Calculated properties

amorphous Si3N4 with 4.3 NH2 and 4.3 NH per nm², reaction N-H* + HfCp2Me2 → N-Hf(C5H5)2Me* + CH4 (HfCp2Me2 = bis(cyclopentadienyl)dimethylhafnium), 1.16 nm² cell
functional: r2SCAN+rVV10
remark: its edge-sharing tetrahedra may be unusually reactive; one patch of a glass that a learned potential made; the slab has a lower form
length of the new Hf-N bond in the product: 2.07 Å